DFT results

* 3C-SiC, interstitial F atom (F_i): r2SCAN with HSE06 band edges (remark: a lower state may be missing; a charge may not be stable) (+1/-1) defect level above the top of the valence band 1.15 eV, (+1/-1) defect level below the bottom of the conduction band 1.07 eV
* cubic Y2O3 in Ia-3, interstitial P: DD-RSH-CAM (remark: a lower state may be missing; an unsure finite-size correction; the host's gap may be too wide; this method missed its lab check) (+5/+3) defect level above the top of the valence band 3.63 eV, (+5/+3) defect level below the bottom of the conduction band 3.45 eV
* monoclinic ZrO2 in P21/c, Te on O's site, on the O site with 4 Zr neighbours at a mean 2.21 Å, net spin 0 μB at charge +4 and 1 μB at charge +3: DD-r2SCAN (remark: it has rearranged away from the named sites; one charge is never the lowest (negative U); an unsure charge correction) (+4/+3) defect level above the top of the valence band 3.38 eV, (+4/+3) defect level below the bottom of the conduction band 2.63 eV
* Fe substituting for W adjacent to V_S in free-standing monolayer 2H-WS2: dielectric-dependent range-separated hybrid r2SCAN (remark: such values missed their lab check) (+1/0) defect level above the top of the valence band 0.67 eV, (+1/0) defect level below the bottom of the conduction band 2.26 eV, Fermi-level position of the +1/0 charge-state transition, with the vacuum level as zero -5.76 eV, (0/-1) defect level above the top of the valence band 1.71 eV, (0/-1) defect level below the bottom of the conduction band 1.22 eV, Fermi-level position of the 0/-1 charge-state transition, with the vacuum level as zero -4.72 eV
* diamond cubic Si, interstitial Hf atom (Hf_i), total spin moment of 3 μB in the +1 charge state and 2 μB in the 0 charge state: HSE06 (remark: the spin is unsure) (+1/0) defect level above the top of the valence band 0.88 eV, (+1/0) defect level below the bottom of the conduction band 0.26 eV; vs experiment: Si (Fd-3m): defect level below the conduction band 0.4 eV (single crystal, for Hf, donor, interstitial, DLTS)
* monoclinic Ga2O3, N replacing O (N_O), on O bonded to 3 Ga at 1.87 Å on average, magnetization 0 μB per cell at charge +1 and 1 μB per cell at charge 0: HSE06 (+1/0) defect level above the top of the valence band 1.61 eV, (+1/0) defect level below the bottom of the conduction band 2.60 eV
* GaInZnO4 in R3m, Na replacing Zn (Na_Zn): HSE06 (remark: a lower state may be missing; the host's gap may be too narrow; not checked against measurements) (0/-1) defect level above the top of the valence band 0.66 eV, (0/-1) defect level below the bottom of the conduction band 2.40 eV
* C in Fd-3m, Sb on C's site: r2SCAN with HSE06 band edges (remark: may be too deep; the host's gap may be too narrow; not converged with the cell's size; only probably shallow; this method missed its lab check) (+1/0) defect level above the top of the valence band 5.06 eV, (+1/0) defect level below the bottom of the conduction band 0.24 eV
* N_O defect in a-In-Ga-O (In/Ga = 1/2), O site with Ga–O = 1.84 Å and In–O = 2.11, 2.19 Å before defect formation: HSE06 (remark: a learned potential made the glass; not checked against measurements, and a related check on crystals missed; one site in one model; includes a lasting rearrangement of the glass) (+1/-1) defect level above the top of the valence band 2.15 eV
* vacancy of P in free-standing monolayer phosphorene: r2SCAN+rVV10 + spin-orbit coupling (remark: depends on the cell's size; such values missed their lab check) (+1/0) defect level above the top of the valence band -0.43 eV, (+1/0) defect level below the bottom of the conduction band 1.46 eV, Fermi-level position of the +1/0 charge-state transition, with the vacuum level as zero -5.62 eV
* hexagonal CdSe, Si replacing Se (Si_Se): DD-RSH-CAM (remark: spin-orbit coupling matters here, and is left out) (+4/+2) defect level above the top of the valence band 0.67 eV, (+4/+2) defect level below the bottom of the conduction band 1.43 eV, (+2/0) defect level above the top of the valence band 1.10 eV, (+2/0) defect level below the bottom of the conduction band 1.01 eV, (0/-1) defect level above the top of the valence band 1.48 eV, (0/-1) defect level below the bottom of the conduction band 0.62 eV
* normal spinel Al2MgO4, interstitial Cl atom (Cl_i): r2SCAN with HSE06 band edges (remark: a lower state may be missing; not converged with the cell's size; a charge may not be stable; an unsure finite-size correction; the carriers may be the host's own; the host's gap may be too narrow) (+3/+2) defect level above the top of the valence band 0.14 eV, (+3/+2) defect level below the bottom of the conduction band 7.04 eV
* vanadium-substituted W site in free-standing monolayer 2H-WSe2: r2SCAN+rVV10 + spin-orbit coupling (remark: a carrier spreads over the cell; such values missed their lab check) (0/-1) defect level above the top of the valence band 0.40 eV, (0/-1) defect level below the bottom of the conduction band 1.01 eV, Fermi-level position of the 0/-1 charge-state transition, with the vacuum level as zero -4.69 eV
* monoclinic HfO2 in P21/c, O vacancy defect (Vac_O), on O bonded to 3 Hf at 2.08 Å on average, magnetization 0 μB per cell at charge +2 and 1 μB per cell at charge +1: HISS (remark: this method missed its lab check) (+2/+1) defect level above the top of the valence band 4.25 eV, (+2/+1) defect level below the bottom of the conduction band 2.33 eV
* alpha-Si3N4, B replacing Si (B_Si), at the 6c position, 4 × N at ⟨d⟩ = 1.73 Å: DD-RSH-CAM (remark: this method missed its lab check) (0/-1) defect level above the top of the valence band 1.61 eV, (0/-1) defect level below the bottom of the conduction band 5.64 eV
* wurtzite GaN, vacancy–Mn complex (Vac_Ga–Mn_Ga), total spin moment of 5 μB in the 0 charge state and 4 μB in the -1 charge state: HSE06 (remark: the spin is unsure) (0/-1) defect level above the top of the valence band 1.42 eV, (0/-1) defect level below the bottom of the conduction band 1.79 eV